Formula, Space group, Case, Method, Remark, Result
"methylated amorphous SiO2 (a model of SiOCH), with 2.8 Si-CH3 and 1.4 OH per nm²", -, "reaction O-[C3H9Si]* + Ru(acac)3 → O-Ru(acac)2* + [C3H9Si]acac (Ru(acac)3 = tris(acetylacetonato)ruthenium) at a full inhibitor layer of (dimethylamino)trimethylsilane (bound by SiMe3(NMe2) + H* → SiC3H9* + C2H7N; 0.7 per nm²), 1.45 nm² cell", optB88-vdW//r²SCAN+rVV10, "not checked against measurements; a higher saddle may lie on the way; from a constrained structure, not a true saddle; one patch of a glass that a learned potential made; the slab may have a lower form", apparent activation energy relative to the separated reactants 1.37 eV
alpha-Al2O3, R-3c, "C on Al's site, charge +2, spin 1/2, about C1 symmetry, nucleus: Al with 6 O at 1.83 to 1.97 Å, 1.86 Å from the atom with the most spin", DFT-HSE06, the isotropic part lacks core polarization, smallest-magnitude principal value of the ²⁷Al hyperfine tensor -23.8 MHz; intermediate-magnitude principal component of A(²⁷Al) -26.9 MHz; ²⁷Al principal hyperfine constant Aii (largest in magnitude) -27.6 MHz
o-hafnium(IV) oxide, #29, Si interstitial defect, DD-RSH-CAM, -, Si–O nearest-neighbour bond length for charge +4 1.75 Å; Si–O nearest-neighbour bond length for charge +2 1.65 Å; Si–O nearest-neighbour bond length for charge 0 1.69 Å; Si–O nearest-neighbour bond length for charge -2 1.75 Å
reaction Sc(C2H5)Cp2* → ScCp2* + C2H5* on Al/Sc-terminated Al3Sc(111), -, -, harmonic transition-state theory on RPBE//rev-vdW-DF2, the saddle has no imaginary mode on a rigid slab, log10 kf(200 °C) in s⁻¹ 12.6; log10 kf(300 °C) in s⁻¹ 12.6; log10 kf(400 °C) in s⁻¹ 12.6; log10 of the backward rate constant in site⁻¹ s⁻¹ at 300 °C and unit coverages 8.2
InGaZnO4, P2/m, "interstitial H next to interstitial O, Ga and Zn ordered in rows, charge -1", DFT-r2SCAN, -, mean Bader charge on 3 In atoms at 3.0 Å from the defect centre 1.92 e; q_Bader(O) for one atom 3.4 Å from the defect center -1.31 e; q_Bader(O) for one atom 3.5 Å from the defect center -1.31 e; q_Bader(O) for one atom 5.0 Å from the defect center -1.32 e; mean Bader charge on 2 O atoms at 5.1 Å from the defect centre -1.31 e
a-Si3N4 slab terminated by NH2 (4.3 nm⁻²) and NH (4.3 nm⁻²), -, "reaction N-[C3H7Cl2Si]* + Ru(EtCp)2 → N-Ru(EtCp)* + [C3H7Cl2Si]EtCp (Ru(EtCp)2 = bis(ethylcyclopentadienyl)ruthenium) at a full inhibitor layer of trichloro(propyl)silane (bound by Si(nPr)Cl3 + H* → SiC3H7Cl2* + HCl; 2.6 per nm²), less one molecule per cell,, cell footprint 1.16 nm²", HSE06-D3(BJ)//r²SCAN+rVV10, not checked against measurements; its edge-sharing tetrahedra may be unusually reactive; one patch of a glass that a learned potential made; the separated products may be too high; the slab has a lower form, "reaction energy including product desorption, relative to the separated reactants 3.28 eV"
gas-phase conversion of In(CH3)3 to In(NH2NH)(CH3)2 via protonolysis by N2H4 with release of CH4, -, -, transition-state theory with Eckart tunneling on PBE0-D3(BJ)//ωB97X-D3(BJ), the same calculation in ωB97M-V missed its lab check on rates, decadic logarithm of the reaction rate constant in cm³ per molecule per second at 100 °C in the high-pressure limit -22.1; decadic logarithm of the reaction rate constant in cm³ per molecule per second at 200 °C in the high-pressure limit -20.5; decadic logarithm of the reaction rate constant in cm³ per molecule per second at 300 °C in the high-pressure limit -19.4; decadic logarithm of the reaction rate constant in cm³ per molecule per second at 400 °C in the high-pressure limit -18.6
surface step Mo(CH2CHCH2)* + O* → Mo* + CH2CH(CH2)O* on the Mo(321) surface, -, -, r²SCAN+rVV10//rev-vdW-DF2, this method puts whole depositions too far uphill, reaction energy for separately adsorbed reactants and products 1.72 eV
single Ge_Si defect 1.9 Å beneath the Si-terminated NbSi2(10-12) surface, -, -, rev-vdW-DF2, this method missed its lab check on pure metals, substitution energy of Ge for Si relative to bulk Ge and bulk Si 0.45 eV; segregation energy relative to the equivalent site 4.1 Å below the surface (negative if this site is favored) 0.06 eV
surface step CHC(CH)O* + O* → CHC(C)O* + OH* on the (10-15) face of ruthenium, -, -, rev-vdW-DF2, this method missed its lab check, E_act vs. separately adsorbed reactants 1.58 eV
gaseous SnH2(CF3)⁺, -, cation of: dihydrido(trifluoromethyl)tin, ωB97M-V//ωB97X-D3(BJ), -, spin multiplicity of the lowest electronic state 1
oxygen-vacancy–nitrogen complex near the interface of an amorphous Al2O3 film on amorphous In3GaZn2O8, -, 2.6 Å into the a-In3GaZn2O8 from interface 1, HISS, one site in one model; the defect moves or rebonds away from this site; a lower structure may be missing; includes a wider rearrangement of the stack; not checked against measurements, "passivation energy with respect to molecular N2 for EF at midgap of amorphous In3GaZn2O8 (exothermic < 0) 2.47 eV; passivation reaction energy with NH3 as source and 3/2 H2 as by-product, EF at mid-gap of amorphous In3GaZn2O8 (negative if exothermic) 3.69 eV"
"AlN(0001) with every outermost Al atom capped, 75% by NH2 and 25% by NH3", -, "reaction N-H* + HfCp(OMe)3 → N-Hf(C5H5)(OMe)2* + MeOH (HfCp(OMe)3 = (cyclopentadienyl)trimethoxohafnium), 1.00 nm² supercell, gas pressure 10 Pa", transition-state theory on ωB97M-V//r²SCAN+rVV10, r2SCAN+rVV10 missed its lab check on sticking probabilities; a lower path may exist; the polar slab has an unscreened field, "log10 of the net turnover frequency in s⁻¹ at 150 °C, neglecting competing reactions -10.5; log10 of the net turnover frequency in s⁻¹ at 250 °C, neglecting competing reactions -9.6; log10 of the net turnover frequency in s⁻¹ at 350 °C, neglecting competing reactions -8.9; log10 of the net turnover frequency in s⁻¹ at 450 °C, neglecting competing reactions -8.4"
otherwise Cl-terminated Si(001)-(2×1), -, "reaction AsH2C(CH3)3(g) → AsHC(CH3)3* + H* (dissociative adsorption) at the two atoms of one dimer (bare Si and bare Si), calculated in a cell of 2.36 square nanometers", HSE06-D3(BJ)//r²SCAN+rVV10 with a ωB97M-V cluster correction, r2SCAN+rVV10 missed its lab check on barriers, E_act (adsorbed reactants → TS) 1.06 eV; energy of the transition state with respect to the infinitely separated reactants -0.81 eV; activation energy of the backward reaction 1.77 eV
"Mg and Sn co-doped wurtzite GaN (4.17% and 4.17% of cation sites, respectively)", -, "cell and ions relaxed to zero stress, one Ga44Mg2Sn2N48 SQS cell, single ferroelectric domain", DFT-HSE06, not checked against measurements, stiffness matrix element C11 353 GPa; stiffness matrix element C12 130 GPa; stiffness matrix element C13 96 GPa; stiffness matrix element C33 380 GPa; stiffness matrix element C44 96 GPa
a-InZnO (In:Zn = 1:3), -, "Zn atom (bonded to 4 O at 1.95 to 2.05 Å) (the higher in coupling of 2 such), quenched structure 4, no defects", HSE06 on r²SCAN geometries, such values missed their lab check; a learned potential made the glass, C_Q(⁶⁷Zn) 19.0 MHz
t-zirconium(IV) oxide, -, Ag replacing Zr, G₀W₀@r²SCAN + r²SCAN relaxation energies, less sure for a partly filled d or f shell; the host's gap may be too narrow; not converged with the cell's size; not checked against measurements, (-/2-) defect level above the top of the valence band 1.85 eV; (2-/3-) defect level above the top of the valence band 2.45 eV
rutile TiO2 with 2 B for Ti and 1 O vacancy in 8 formula units, -, "lowest arrangement found, stress-free, space group P1, the ideal rutile cell's axes a ≤ b", DFT-PBEsol, not checked against measurements; the rutile cell is probably only metastable; undoped rutile TiO2 comes out much too soft; includes local shifts around the defects, mean polar off-centring of titanium along the a axis 0.006 Å; mean Ti polar displacement ⟨ub⟩ 0.039 Å; mean Ti polar displacement along the c axis 0.073 Å
reaction dmap* → CH3N(CH3)CH2C(CH3)O* + H* on Ni/Si-terminated NiSi(010) (axes b < a < c), -, dmap: 1-dimethylamino-2-propoxide, r²SCAN+rVV10//rev-vdW-DF2, not checked against measurements, reaction energy for separately adsorbed reactants and products -0.41 eV
the reaction CH2CH* → CH2* + CH* on W(110), -, -, RPBE//rev-vdW-DF2, not checked against measurements, reaction energy for separately adsorbed reactants and products -0.64 eV
N occupying the oxygen site in amorphous 2:3:1 In-Ga-Zn oxide, -, "O site originally coordinated by two Ga (1.88, 2.02 Å), Zn (2.12 Å) and In (2.22 Å), EF at the CBM, referenced to ½N2 and ½O2", HISS, "a learned potential made the glass; not checked against measurements, and a related check on crystals missed; a single hole may be bound too weakly; one site in one model", E_f (q = 0) 4.82 eV
single Mo adatom on Rh(111) covered by one pseudomorphic Ir layer, -, -, transition-state theory on RPBE with PBEsol's prefactor, not checked against measurements; the added element's arrangement is assumed, per-path rate constant for hopping in the lowest-barrier direction at 25 °C 6200 s⁻¹; per-path rate constant for hopping in the lowest-barrier direction at 100 °C 360000 s⁻¹; per-path rate constant for hopping in the lowest-barrier direction at 250 °C 3.7e+07 s⁻¹; per-path rate constant for hopping in the lowest-barrier direction at 400 °C 4.8e+08 s⁻¹
O vacancy with added 2 H near the interface of orthorhombic Hf0.5Zr0.5O2(100) on amorphous SiO2, -, "d = 0.7 Å from interface 1, in the o-Hf0.5Zr0.5O2 region", DFT-r2SCAN, one site in one model; the same calculation in HSE06 missed its lab check, ε(+2/0) − E_VBM (orthorhombic Hf0.5Zr0.5O2) 3.48 eV
zircon-type ZrSiO4, -, "P replacing Si complexed with a vacancy on the Zr sublattice, q = -3, C2v", RPBE at r²SCAN's lattice, -, average distance between the defect P atom and 2 neighboring O atoms 1.509 Å